Compound & Space group & Method & Estimated FWHM of each of the two Ce³⁺ emission bands at 300 K [meV] \\
\hline
BaInI3 & Pnma & an estimate of Ce³⁺'s light (r2SCAN+U ΔSCF and a learned potential's force constants) & 106 \\